Computed values

Formula & Space group & Theory & ρ [g/cm^3] & Energy relative to competing phases [meV per atom] & E$_{coh}$ [eV/atom] \\
\hline
RaN$_6$ & C2/m, monoclinic & r2SCAN meta-GGA & 4.04 & 69 & 4.48 \\